Calculated properties

Compound	Symmetry	System	Method	Remark	Result
MoSF3 + F⁺ + 2e⁻ channel in the electron ionization of gas-phase MoSF4	-	-	CCSD(T)//ωB97X-D3(BJ)	not checked against measurements; some of this molecule's thresholds have a large triples correction	thermodynamic threshold (T = 0 K) 21.79 eV
Si-O bond breaking (Al silicate cluster: Si(OH)3-OAl(OH)2(H2O), etching species: OH⁻, solvent: water)	-	3 extra explicit H2O, [etchant] = 1 M, associative pathway	PBE0-D3(BJ)/SMD//B3LYP-D4	this method missed its lab check; the metal has fewer neighbors than in many solids, so may react far more easily than its film; the metal may hold too few waters; forms with a further bridge, which can be much lower, were left out	Gibbs free energy of activation ΔG‡ at 25 °C for the greatest climb from the reactants or any previously reached minimum 113.8 kJ mol⁻¹; log10 of the reaction rate per bond in 1/s from the Eyring equation at 25 °C with 1 M etchant -7.1
gas-phase dissociative ionization e⁻ + TiEtCl → TiEt + Cl⁺ + 2 e⁻	-	-	CCSD(T)//ωB97X-D3(BJ)	not checked against measurements	thermodynamic threshold (T = 0 K) 18.07 eV
bixbyite In2O3	-	N_O–V_O, charge +1, atom: O with 4 In at 2.14 to 2.28 Å, 2.7 Å from the defect	HSE06 ΔSCF on r²SCAN geometries	such values missed their lab check	O 1s core-level binding energy shift from the defect-free crystal 0.82 eV
B1 MgO	-	P_O, most stable geometry for each charge state	hybrid DFT (HSE06)	not checked against measurements	V_rel (q = 0) 20.7 Å3
gaseous NiI2	-	name: nickel diiodide	CCSD(T)//ωB97X-D3(BJ)	not checked against measurements	IP_vert 9.56 eV; AEA 3.42 eV
step in which adsorbed MoO2Cl2 and adsorbed H react to give adsorbed MoO2Cl and adsorbed HCl on Mo(321)	-	-	harmonic transition-state theory on RPBE//rev-vdW-DF2	probably too high; only an estimate, as no saddle converged	log10(k_f/s⁻¹) at 200 °C, per site at unit coverages -11.8; log10(k_f/s⁻¹) at 300 °C, per site at unit coverages -7.0; log10(k_f/s⁻¹) at 400 °C, per site at unit coverages -3.7; log10 of the reverse reaction rate per site in s⁻¹ at unit coverages and 300 °C 9.8
the gas-phase ion-pair formation e⁻ + AlEt2Cl → AlEt2⁺ + Cl⁻ + e⁻	-	-	r²SCAN-D4//ωB97X-D3(BJ)	not checked against measurements	thermodynamic threshold (T = 0 K) 7.78 eV
CH3CH2C* → CH3CHC* + H* on the Al-terminated RuAl(100) surface	-	-	harmonic transition-state theory on r²SCAN+rVV10//rev-vdW-DF2	the same calculation in rev-vdW-DF2 missed its lab check on barriers	log10(k_f/s⁻¹) at 200 °C 7.2; log10(k_f/s⁻¹) at 300 °C 8.2; log10(k_f/s⁻¹) at 400 °C 8.9; log10 of the reverse reaction rate per site in s⁻¹ at unit coverages and 300 °C 8.3
cubic GaAs	-	H_i, charge 0, spin 1/2, about C3v symmetry, nucleus: As with 4 Ga at 2.43 to 2.45 Å, 4.58 Å from the atom with the most spin, mean of 3 alike	hybrid DFT (HSE06)	this charge is never the stable one; the isotropic part lacks core polarization; in a test radical the isotropic part was over 25% off the all-electron value	⁷⁵As isotropic hyperfine coupling constant a_iso 43.5 MHz; ⁷⁵As dipolar hyperfine coupling A_dip (A∥ = A_iso + 2A_dip) 7.74 MHz
ordered In0.125Al0.875N	Cm, No. 8	K_Al, ordered alloy, Wyckoff position 2a, coordinated by 4 N at an average distance of 1.91 Å	DD-RSH-CAM	a lower state may be missing	emission FWHM at 300 K for electron capture in charge state -1 0.61 eV
the gas-phase reaction Si(NEt2)(OMe)3 → Si(NEt2)(OMe)2 + OMe	-	-	r²SCAN-D4//PBE0-D3(BJ)	not checked against measurements	ΔH_diss(298 K) of the bond 473.5 kJ mol⁻¹
SiF3-Si(SiH3)3 + HO2⁻ reaction in water (Si–Si bond oxidation, silicon cluster model)	-	stepwise oxidation mechanism, 3 additional explicit waters, etchant concentration 1 mol/L	ωB97M-V/SMD//B3LYP-D4	this method missed its lab check	relative Gibbs energy of the pre-reactive complex (25 °C, separated reactants as zero) 16.8 kJ mol⁻¹; ΔG of the adduct intermediate with respect to the separate reactants at 25 °C -60.8 kJ mol⁻¹; Gibbs energy of the second transition state relative to the separated reactants (2 Si-O bonds form, Si-Si breaks, O-O breaks and 2 H transfers, 25 °C) -25.1 kJ/mol; Gibbs energy ΔG of the post-reactive complex relative to the reactants at infinite separation (25 °C) -578.6 kJ mol⁻¹
P substituting for Al at the coincidence interface of RhAl(110) with O-terminated α-quartz SiO2(0001)	-	one solute atom per 1.25 nm², matched at 10:6 surface cells, rotated by 0°, SiO2 strained by 0.9% and -1.1%	DFT (r2SCAN)	not checked against measurements; an idealized interface, with no sites tried inside the SiO2; the partner has distorted	energy of the solute at its most stable segregation site minus that on a substitutional site in bulk RhAl -1.84 eV
clean (110) facet of W	-	HfCl4 adsorbed on a full inhibitor layer of 1-hexene (bound by BuCHCH2 → C6H11* + ½ H2; 3.4 per nm²), less one molecule per cell,, cell footprint 1.48 nm²	optB88-vdW//r²SCAN+rVV10	not checked against measurements; it binds more strongly between the inhibitors	molecular adsorption energy (negative if bound) -0.77 eV
C in place of N at the 180° domain wall on (10-10) in wurtzite AlN	-	the zigzag inversion boundary IDB*, charge -1, one defect per 185 Å² of wall, wall moving held flat	LDA on r²SCAN+rVV10 geometries	not checked against measurements; uncorrected for its images' field, which can attract the wall	E_a for the wall step through the defect, easier direction 5.454 eV; migration barrier for the domain-wall step through the defect, harder direction 5.529 eV; overall barrier to wall passage through the defect, lower-barrier direction 5.822 eV; overall energy barrier for the domain wall to pass the defect, harder direction 5.841 eV
amorphous In-Ga-Zn oxide (In:Ga:Zn = 1:2:1)	-	O atom (bonded to 2 Ga and 1 Zn at 1.87 to 2.01 Å), defect-free, quenched sample 1	HSE06 on r²SCAN geometries	such values missed their lab check; a learned potential made the glass	¹⁷O quadrupole coupling constant (C_Q) 4.43 MHz
gas-phase reaction BH2N(CH3)2 → BH2N(CH2)(CH3) + H	-	-	optB88-vdW//PBE0-D3(BJ)	not checked against measurements	Δ_rH(298 K) 379.2 kJ mol⁻¹
the gas-phase dissociation AlCl3(AsH3) → AlCl2(AsH3) + Cl	-	-	ωB97M-V//ωB97X-D3(BJ)	not checked against measurements	BDE at 0 K 5.26 eV
Rh	Fm-3m, No. 225	suspended (110)-oriented film, 0.67 nm in thickness,, slab of 5 atomic layers, ordered O adlayer (9.8 atoms/nm²) on the top surface	RPBE on rescaled r²SCAN geometries	not checked against measurements	E_ads per O atom (vs. ½ O2, negative = exothermic, ZPE excluded) -1.22 eV
hydrogen interstitial defect in a-In-Ga-O, In/Ga = 3/1	-	180-atom cell, configuration 2	HSE06 (relaxed in HSE06)	a learned potential made the glass; the activation energy is too high, to judge by measurements	percolation barrier for migration, referenced to the deepest site, charge +1 1.24 eV
the reaction Mo(HN(CH3)2)(NH2)* → Mo(NH2)* + HN(CH3)2* on Mo/N-terminated β-Mo2N(001)	-	-	harmonic transition-state theory on r²SCAN+rVV10//rev-vdW-DF2	the same calculation in rev-vdW-DF2 missed its lab check on barriers	log10(k_f/s⁻¹) at 200 °C 6.5; log10(k_f/s⁻¹) at 300 °C 7.6; log10(k_f/s⁻¹) at 400 °C 8.4; log10 of the reverse reaction rate per site in s⁻¹ at unit coverages and 300 °C 7.9
aqueous conversion of [In(NH3)(H2O)5]³⁺ (octahedral, singlet) to [In(NH3)(H2O)6]³⁺ (pentagonal bipyramidal, singlet)	-	balanced with H2O(l)	ωB97M-V/SMD//B3LYP-D4 with no outer waters	not checked against measurements	ΔG° at 25 °C 17.7 kJ mol⁻¹
surface reaction Al(CH3CH(CH2)CH3)(ads) + H(ads) → Al(ads) + CH3CH(CH3)CH3(ads) on NiAl(110) with Al/Ni termination	-	-	RPBE//rev-vdW-DF2	this method puts whole depositions too far uphill	reaction energy relative to isolated adsorbed species, without coadsorbate interactions 0.60 eV
a-Si3N4 with 4.3 NH2/nm² and 4.3 NH/nm²	-	reaction [CHO2]* + HfCl4 → Cl* + [CHO2]HfCl3 at a full inhibitor layer of HCOOH (bound by HCOOH + NH2* → CHO2* + NH3; 4.3 per nm²), surface cell area 1.16 nm², p = 10 Pa	transition-state theory on r²SCAN+rVV10	not checked against measurements; its edge-sharing tetrahedra may be unusually reactive; one patch of a glass that a learned potential made; the slab has a lower form; with estimated vibrations	log10 of the net rate per site in s⁻¹ at 150 °C, for this reaction in the absence of competing ones -14.7; log10 of the net rate per site in s⁻¹ at 250 °C, for this reaction in the absence of competing ones -9.6; log10 of the net rate per site in s⁻¹ at 350 °C, for this reaction in the absence of competing ones -6.3
breaking of the germanium–oxygen bond of Ge(OH)3-OSi(OH)3, a cluster mimicking the oxide formed from SiGe, by the F⁻ ion in water	-	3 extra explicit H2O, [etchant] = 1 M, associative pathway	r²SCAN-D4/SMD//B3LYP-D4	this method missed its lab check	relative Gibbs energy of the pre-reactive complex (25 °C, separated reactants as zero) -18.9 kJ mol⁻¹; free energy of the Ge–F bond-forming transition state TS1 relative to the isolated reactants at 25 °C -6.7 kJ mol⁻¹; ΔG of the adduct intermediate with respect to the separate reactants at 25 °C -20.8 kJ mol⁻¹; ΔG(isolated reactants → transition state 2) for cleavage of the Ge–O bond at 25 °C 34.9 kJ mol⁻¹; Gibbs energy ΔG of the post-reactive complex relative to the reactants at infinite separation (25 °C) -15.7 kJ mol⁻¹
zinc indium gallium oxide (ZnInGaO4)	R3m, No. 160	Pt_Zn, orientationally averaged, ordered configuration, 1×10²⁰ cm⁻³ defects in the +2 charge state with 2 unpaired electrons each, without scattering by free carriers	PBEsol (partly with r²SCAN force constants) + T-matrix and Boltzmann transport	the same calculation in r2SCAN missed its lab check on dopants that give free carriers; the defect's scattering is probably a little low; leaves out scattering by the defect's spin or reorientation; the real, disordered material conducts heat much less well	thermal conductivity (lattice part, 200 K) 20.7 W/mK; thermal conductivity (lattice part, 400 K) 10.9 W/mK; thermal conductivity (lattice part, 600 K) 7.54 W/mK
hydrogen interstitial in a-Ga2O3	-	Δμ = 0 relative to ½H2, E_F = CBM, sample 6 with 180 atoms	HSE06 (relaxed in HSE06)	a learned potential made the glass; the activation energy is too high, to judge by measurements	formation energy of the most stable site plus percolation barrier for migration, charge +1 1.19 eV
an O vacancy near the interface of amorphous Al2O3 on amorphous SiO2	-	5.9 Å into the amorphous SiO2 from interface 2, at a site bonded to 2 Si	DFT (r2SCAN)	one site in one model; not converged with the cell's size; the same calculation in HSE06 missed its lab check	effective correlation energy U (negative for negative-U behavior), charge state +1 -2.03 eV
pair of neutral Nb and Hg atoms in vacuum	-	Φ = V/V_C, with V_C the bare-nucleus Coulomb repulsion, lowest electronic state found	scalar-relativistic r²SCAN	not checked against measurements	ratio of the interatomic potential to the unscreened nuclear Coulomb repulsion at 1.4 Å 0.00148; ratio of the interatomic potential to the unscreened nuclear Coulomb repulsion at 1.5 Å 0.00106; ratio of the interatomic potential to the unscreened nuclear Coulomb repulsion at 1.6 Å 0.000765; ratio of the interatomic potential to the unscreened nuclear Coulomb repulsion at 1.8 Å 0.000383; ratio of the interatomic potential to the unscreened nuclear Coulomb repulsion at 2 Å 0.000176; ratio of the interatomic potential to the unscreened nuclear Coulomb repulsion at 2.2 Å 6.62e-05
unpassivated Ir(111) surface	-	reaction SiH2Cl* → SiH2* + Cl* (further dissociation; following SiH2Cl2 → SiH2Cl* + Cl*; the grafted Si is bonded to two Ir of the surface), cell cross-section 1.02 nm² parallel to the surface	r²SCAN+rVV10	a ligand had already left the adsorbed group, unlike in the equation; the starting fragment isn't quite the equation's	R(Si-Cl) in the transition-state geometry, bond broken 2.57 Å; lower bound on the magnitude of the imaginary frequency at the transition state 153 cm-1
WAlB	Cmcm	-	r²SCAN + spin-orbit coupling	not checked against measurements	A_FS (sum of spin-up and spin-down) 11.9 Å⁻²; average Fermi velocity 5.29 ×10⁵ m/s; density of states at the Fermi level 0.181 states/(eV atom)